Calculated properties

crystal & space group & system & method & remark & result \\
\hline
CaAg4P2(001) & P42/mnm, tetragonal & 6.1 Å thick & PBEsol & - & density of states within about 0.2 eV of the Fermi level 0.200 states/eV per atom \\
Hf4CuZn3(110) & P4/mmm, tetragonal & 9.1 Å thick & r2SCAN+D3(BJ) & - & density of states within about 0.2 eV of the Fermi level 0.954 states/eV per atom \\
LaRhAl2 & Cmcm, orthorhombic & - & r2SCAN & - & density of states within about 0.2 eV of the Fermi level 0.552 states/eV per atom \\
Zr2ZnAl & - & (100)-cut slab, film thickness ca. 11 Å, Miller indices {110} in the underlying tetragonal lattice, In substitution at the outermost Al positions & HSE06 & - & density of states within about 0.2 eV of the Fermi level 0.664 states/eV per atom \\
V5WRu4(101) & P4/mmm, tetragonal & 11.7 Å thick & r2SCAN & - & density of states within about 0.2 eV of the Fermi level 0.943 states/eV per atom \\
Zr4GeC2S(11-20) & P-6m2, hexagonal & 8.4 Å thick & rMS-RPBEl & - & density of states within about 0.2 eV of the Fermi level 0.474 states/eV per atom \\
VTlF2(11-20) & R-3m, rhombohedral & 4.9 Å thick & PBEsol & - & density of states within about 0.2 eV of the Fermi level 0.728 states/eV per atom; spin polarisation near the Fermi level 56.49 %; largest spin moment on one atom 2.302 μB \\
Ca6PdAu5 & Cmmm & (010) surface, 7.5 Å film & PBEsol & doubtful & density of states within about 0.2 eV of the Fermi level 0.542 states/eV per atom \\
Pt2Ni3Al5(110) & P2/m, monoclinic & 5.4 Å thick & HSE06 & - & density of states within about 0.2 eV of the Fermi level 0.343 states/eV per atom \\
Nb4GeC2Sb(11-20) & P-6m2, hexagonal & 6.5 Å thick & HSE06 & doubtful & density of states within about 0.2 eV of the Fermi level 0.401 states/eV per atom \\
KPtF6 & R-3m, rhombohedral & - & SOGGA & - & density of states within about 0.2 eV of the Fermi level 1.316 states/eV per atom \\
TiFeIrGa(110) & F-43m, cubic & 4.2 Å thick & r2SCAN & doubtful & density of states within about 0.2 eV of the Fermi level 0.678 states/eV per atom; spin polarisation near the Fermi level -60.79 %; largest spin moment on one atom 2.692 μB \\
Cd2OSe & Cmc21, orthorhombic & - & N12 & - & density of states within about 0.2 eV of the Fermi level 0.066 states/eV per atom \\
Sc2Ni6Si & P-3m1 & (0001) surface, 15.9 Å film & r2SCAN & - & density of states within about 0.2 eV of the Fermi level 0.455 states/eV per atom \\
BaPdZnSb2 & P4/nmm & (110) surface, 9.5 Å film & vdW-DF2 & - & density of states within about 0.2 eV of the Fermi level 0.414 states/eV per atom \\
ordered Ba0.5Ca0.5Au(110) & P4/mmm, tetragonal & 10.6 Å thick & r2SCAN & doubtful & density of states within about 0.2 eV of the Fermi level 0.674 states/eV per atom \\
BaAuGa(001) & P213, cubic & 10.4 Å thick & PBEsol & - & density of states within about 0.2 eV of the Fermi level 0.607 states/eV per atom \\
MgLaPt2Al2 & P-3m1, trigonal & - & r2SCAN & - & density of states within about 0.2 eV of the Fermi level 0.520 states/eV per atom \\
Ti4CuZn & - & (110)-cut slab, roughly 10 angstroms thick & HSE06 & - & density of states within about 0.2 eV of the Fermi level 0.730 states/eV per atom \\
Ti4FeRh(101) & P4/mmm, tetragonal & 8.6 Å thick & BEEF-vdW & - & density of states within about 0.2 eV of the Fermi level 0.893 states/eV per atom \\
Ti2Sn(001) & I4/mmm, tetragonal & 13.5 Å thick & PBEsol & - & density of states within about 0.2 eV of the Fermi level 1.889 states/eV per atom \\
Y2HfP3(001) & I4/mmm, tetragonal & 16.3 Å thick & PBEsol & - & density of states within about 0.2 eV of the Fermi level 0.302 states/eV per atom \\
FeCo2(001) & C2/m, monoclinic & 15.8 Å thick & r2SCAN & - & density of states within about 0.2 eV of the Fermi level 0.686 states/eV per atom; spin polarisation near the Fermi level -63.77 %; largest spin moment on one atom 2.882 μB \\
monoclinic wolframite-type CuWO4(010) & - & 16.6 Å thick & PBEsol & not the ground state; doubtful: two programs disagree under PBEsol & density of states within about 0.2 eV of the Fermi level 0.356 states/eV per atom; spin polarisation near the Fermi level -62.00 %; largest spin moment on one atom 0.648 μB \\